Calculated properties

* CaPdSn2 (Cmcm): DFT-r2SCAN crystal density 6.86 g/cm³, energy relative to competing phases -10 meV atom⁻¹, E_coh 3.86 eV/atom, total DOS at the Fermi energy 0.31 per eV per atom
* Y3Si (Pnma): DFT-r2SCAN crystal density 4.36 g/cm³, energy relative to competing phases 24 meV atom⁻¹, E_coh 4.76 eV/atom, total DOS at the Fermi energy 0.41 per eV per atom
* FeNiPt2 (P4/mmm): DFT-r2SCAN crystal density 15.50 g/cm³, energy relative to competing phases -25 meV atom⁻¹, E_coh 5.46 eV/atom, total DOS at the Fermi energy 0.54 per eV per atom; vs experimental value: density 15.39 g/cm³ (ferronickelplatinum, calculated from X-ray cell)
* Sr2FeAl3O8 (P21): DFT-r2SCAN crystal density 3.72 g/cm³, energy relative to competing phases 30 meV atom⁻¹, E_coh 5.99 eV/atom
* Sc4ZnS2 (Cmcm): DFT-r2SCAN crystal density 3.75 g/cm³, energy relative to competing phases 8 meV atom⁻¹, E_coh 4.69 eV/atom, total DOS at the Fermi energy 0.73 per eV per atom
* PbZrO4 (P2/c): DFT-r2SCAN crystal density 7.62 g/cm³, energy relative to competing phases 35 meV atom⁻¹, E_coh 5.60 eV/atom
* LaMoO3 (Pnma): r²SCAN+U crystal density 6.98 g/cm³, energy relative to competing phases -73 meV atom⁻¹
* AsSCl (P21/c): r²SCAN+rVV10 crystal density 3.19 g/cm³, energy relative to competing phases 6 meV atom⁻¹, E_coh 2.98 eV/atom
* Tc2Si (Pnma): DFT-r2SCAN crystal density 9.16 g/cm³, energy relative to competing phases 189 meV atom⁻¹, E_coh 5.97 eV/atom, total DOS at the Fermi energy 0.89 per eV per atom
* DyAuGe (P63mc): DFT-r2SCAN crystal density 11.54 g/cm³, energy relative to competing phases -99 meV atom⁻¹, total DOS at the Fermi energy 0.12 per eV per atom
* Sr2Ru3O10 (P-1): DFT-r2SCAN crystal density 5.33 g/cm³, E_coh 5.04 eV/atom
* σ-Ta2Al (P42/mnm): DFT-r2SCAN crystal density 12.69 g/cm³, energy relative to competing phases -40 meV atom⁻¹, E_coh 6.80 eV/atom, total DOS at the Fermi energy 0.52 per eV per atom; vs experimental value: density 12.774 g/cm³ (X-ray)
* Rb3BS3 (P21/c): DFT-r2SCAN crystal density 2.85 g/cm³, energy relative to competing phases -117 meV atom⁻¹, E_coh 3.69 eV/atom
* Ti3CO (C2/c): DFT-r2SCAN crystal density 4.89 g/cm³, energy relative to competing phases 70 meV atom⁻¹, E_coh 6.47 eV/atom, total DOS at the Fermi energy 0.59 per eV per atom
* Er2Cu(SO4)2(SeO3)2 (P-1): r²SCAN+U crystal density 5.12 g/cm³, energy relative to competing phases -13 meV atom⁻¹
* Gd3NbO7 (Cmcm): DFT-r2SCAN crystal density 7.49 g/cm³, energy relative to competing phases -4 meV atom⁻¹, E_coh 7.05 eV/atom
* Ca5Y3Mn3Ti5O24 (P1): DFT-r2SCAN crystal density 4.66 g/cm³, energy relative to competing phases 13 meV atom⁻¹, E_coh 6.38 eV/atom
* La3Cu3Bi4 (I-43d): DFT-r2SCAN crystal density 9.36 g/cm³, energy relative to competing phases 23 meV atom⁻¹, E_coh 4.02 eV/atom
* Fe2MoAl (Fm-3m): DFT-r2SCAN crystal density 7.51 g/cm³, energy relative to competing phases 99 meV atom⁻¹, E_coh 4.75 eV/atom, total DOS at the Fermi energy 0.54 per eV per atom
* MgAl2SiN4 (Pc): DFT-r2SCAN crystal density 3.21 g/cm³, energy relative to competing phases 27 meV atom⁻¹, E_coh 5.56 eV/atom
* zinc hexafluorostannate (ZnSnF6) (R-3): DFT-r2SCAN crystal density 4.66 g/cm³, energy relative to competing phases -78 meV atom⁻¹, E_coh 3.94 eV/atom
* Sc4SbS3 (Cmmm): DFT-r2SCAN crystal density 4.22 g/cm³, energy relative to competing phases 79 meV atom⁻¹, E_coh 5.24 eV/atom, total DOS at the Fermi energy 0.48 per eV per atom
* Rb2Te2 (P-62m): r²SCAN+rVV10 crystal density 3.79 g/cm³, energy relative to competing phases 31 meV atom⁻¹, E_coh 2.67 eV/atom
* AgCuSe2 (C2/m): r²SCAN+rVV10 crystal density 6.86 g/cm³, energy relative to competing phases 12 meV atom⁻¹, E_coh 3.31 eV/atom, total DOS at the Fermi energy 0.28 per eV per atom